crystal	symmetry	method	result
AgNi4Sc	F-43m	r2SCAN	average QTAIM atomic volume of Sc 10.1 Å3; average QTAIM atomic volume of Ni 12.7 Å3; average QTAIM atomic volume of Ag 16.9 Å3
AgLa2Si	Amm2	r2SCAN	average QTAIM atomic volume of La 26.0 Å3; average QTAIM atomic volume of Ag 28.9 Å3; average QTAIM atomic volume of Si 30.2 Å3
CSn2Ti4	I4/mmm	r2SCAN	average QTAIM atomic volume of Ti 11.4 Å3; average QTAIM atomic volume of Sn 31.5 Å3; average QTAIM atomic volume of C 12.9 Å3
Mg2ZnIn2	Amm2	r2SCAN	average QTAIM atomic volume of Mg 7.9 Å3; average QTAIM atomic volume of Zn 24.1 Å3; average QTAIM atomic volume of In 33.5 Å3
C6H6CoN8O4	C2/c	r2SCAN+rVV10	average QTAIM atomic volume of Co 9.1 Å3; average QTAIM atomic volume of C 7.2 Å3; average QTAIM atomic volume of O 14.8 Å3; average QTAIM atomic volume of N 11.9 Å3; average QTAIM atomic volume of H 4.8 Å3
Al9Co2Ni	Immm	r2SCAN	average QTAIM atomic volume of Co 29.2 Å3; average QTAIM atomic volume of Ni 31.4 Å3; average QTAIM atomic volume of Al 9.0 Å3
Ca2Ga3Pd2	C2/m	r2SCAN	average QTAIM atomic volume of Ca 14.5 Å3; average QTAIM atomic volume of Pd 24.3 Å3; average QTAIM atomic volume of Ga 20.8 Å3
Ge2LaPd	Immm	r2SCAN	average QTAIM atomic volume of La 21.8 Å3; average QTAIM atomic volume of Pd 20.3 Å3; average QTAIM atomic volume of Ge 20.9 Å3
C3N3OZr8	R-3m	r2SCAN	average QTAIM atomic volume of Zr 13.2 Å3; average QTAIM atomic volume of C 14.6 Å3; average QTAIM atomic volume of O 10.9 Å3; average QTAIM atomic volume of N 13.1 Å3
chalcopyrite CdSnAs2	I-42d	r2SCAN+rVV10	average QTAIM atomic volume of Cd 23.4 Å3; average QTAIM atomic volume of Sn 25.1 Å3; average QTAIM atomic volume of As 31.6 Å3
KCePo2	R-3m	r2SCAN+rVV10	average QTAIM atomic volume of K 23.0 Å3; average QTAIM atomic volume of Ce 24.0 Å3; average QTAIM atomic volume of Po 56.6 Å3
InRh2Zn	P4/mmm	r2SCAN	average QTAIM atomic volume of Rh 17.1 Å3; average QTAIM atomic volume of Zn 11.0 Å3; average QTAIM atomic volume of In 14.2 Å3
vanadium(V) oxyfluoride (VOF3)	P21/c	r2SCAN+rVV10	average QTAIM atomic volume of V 6.5 Å3; average QTAIM atomic volume of O 15.9 Å3; average QTAIM atomic volume of F 13.8 Å3
ordered Cs0.8K0.2At	I4/mmm	r2SCAN+rVV10	average QTAIM atomic volume of Cs 42.5 Å3; average QTAIM atomic volume of K 26.6 Å3; average QTAIM atomic volume of At 71.3 Å3
Al2Ga3Sr3	Cmcm	r2SCAN	average QTAIM atomic volume of Sr 21.0 Å3; average QTAIM atomic volume of Ga 33.1 Å3; average QTAIM atomic volume of Al 21.7 Å3
CCrF5O3Sr2	P21/c	r2SCAN+U	average QTAIM atomic volume of Sr 16.6 Å3; average QTAIM atomic volume of Cr 7.4 Å3; average QTAIM atomic volume of C 3.2 Å3; average QTAIM atomic volume of O 15.1 Å3; average QTAIM atomic volume of F 14.1 Å3
HfNbOZr2	P4/mmm	r2SCAN	average QTAIM atomic volume of Hf 18.4 Å3; average QTAIM atomic volume of Zr 17.0 Å3; average QTAIM atomic volume of Nb 27.1 Å3; average QTAIM atomic volume of O 9.9 Å3
As2CsGa2O7Rb	Imm2	r2SCAN	average QTAIM atomic volume of Cs 37.2 Å3; average QTAIM atomic volume of Rb 29.3 Å3; average QTAIM atomic volume of Ga 9.3 Å3; average QTAIM atomic volume of As 20.4 Å3; average QTAIM atomic volume of O 17.3 Å3
F6InRbZr	P-31c	r2SCAN	average QTAIM atomic volume of Rb 26.8 Å3; average QTAIM atomic volume of In 30.6 Å3; average QTAIM atomic volume of Zr 9.8 Å3; average QTAIM atomic volume of F 16.3 Å3
CaLaY14	Amm2	r2SCAN	average QTAIM atomic volume of Ca 18.2 Å3; average QTAIM atomic volume of La 41.3 Å3; average QTAIM atomic volume of Y 34.4 Å3
Au2La13	P-1	r2SCAN	average QTAIM atomic volume of La 34.8 Å3; average QTAIM atomic volume of Au 36.2 Å3
NpPdTe3Tl	P21/m	r2SCAN+rVV10	average QTAIM atomic volume of Tl 31.0 Å3; average QTAIM atomic volume of Pd 20.5 Å3; average QTAIM atomic volume of Np 22.4 Å3; average QTAIM atomic volume of Te 38.4 Å3
RbTlAl2Cl8	R-3	r2SCAN+rVV10	average QTAIM atomic volume of Rb 28.8 Å3; average QTAIM atomic volume of Tl 33.3 Å3; average QTAIM atomic volume of Al 4.5 Å3; average QTAIM atomic volume of Cl 34.4 Å3
CeNSb	P4/nmm	r2SCAN	average QTAIM atomic volume of Ce 19.0 Å3; average QTAIM atomic volume of Sb 32.2 Å3; average QTAIM atomic volume of N 14.6 Å3